Computed values

monoclinic Ni$_{3}$PdSiGe$_{3}$ (space group Pm) | DFT (LDA) (remark: doubtful: it includes the strain energy of another functional's geometry) | ΔE$_{f}$ -0.4 eV atom⁻¹
RuCo2NiSi8 (space group Pmmm), +0.75% biaxial strain in the (001) plane | PET-OMat-S (machine-learned potential) | strain energy 0.885 meV/atom | avg. in-plane stress (+ = tension) 1.371 GPa
GaBNP (space group P3m1), at 5 GPa | DFT-PBE | volume 12 Å³ per atom
GeSiO4 (space group C2) | DFT-PBEsol (remark: doubtful) | computed energy gap 4.3 eV
tetragonal PbLi$_{2}$GeS$_{4}$ (space group P$\bar{4}$2$_{1}$m) | DFT-PBEsol | volume 22 Å³ per atom
rhombohedral InBPSb (space group R3m), at 1.5 GPa | HSE06@PBE | computed energy gap 1.0 eV
trigonal ZrSSe (space group P$\bar{3}$m1) | rev-vdW-DF2 | stiffness matrix element C44 11.66 GPa | Poisson's ratio (Hill) 0.217
orthorhombic AuRbSe (space group Cmcm), +2.4% biaxial strain in the (100) plane | DFT-r2SCAN | conduction-band effective mass 0.42 mₑ
hexagonal ReMoTe$_{4}$ (space group P$\bar{6}$m2), at 3 GPa | rVV10 | net magnetic moment μ 0.1 μB per atom
orthorhombic ordered WSe$_{0.5}$Te$_{1.5}$ (space group Imm2), Imm2 order with 29% unlike pairs | rev-vdW-DF2 | volume 24 Å³ per atom
HfTiO4 (space group P-421m), +6.75% shear strain between [100] and [001] | DFT-PBE | strain energy 17.39 meV/atom | shearing stress 6.979 GPa
BiSnSbTe$_{4}$, isolated sheet, +1% uniaxial strain in its plane, at right angles to a shortest lattice vector | DFT (LDA) | valence band maximum below the vacuum level 5.3 eV
KLaSn2O6 (space group P4/mmm) | PBE+D3(BJ) (remark: doubtful: it includes the strain energy of another functional's geometry) | ΔE$_{f}$ -2.2 eV atom⁻¹
tetragonal Ni$_{3}$Pd$_{3}$FeMn (space group P$\bar{4}$m2), -1.6% biaxial strain in the (100) plane | DFT-PBEsol | density of states within about 0.2 eV of the Fermi energy 0.683 states/eV per atom | spin polarization around the Fermi energy -38.54 % | highest spin moment of any atom 3.653 μB | strain energy 5.143 meV/atom | avg. in-plane stress (+ = tension) -4.158 GPa
monoclinic Zn$_{4}$Cd$_{2}$S$_{3}$Te$_{3}$ (space group Cm), +3% biaxial strain in the (001) plane | r²SCAN+D3(BJ)-ATM | computed smallest valence-to-conduction band gap at the same k-point 1.066 eV
trigonal AlY$_{3}$N$_{4}$ (space group P3m1), on the lattice of In3AlN4 | DFT-PBEsol | computed smallest valence-to-conduction band gap at the same k-point 2.713 eV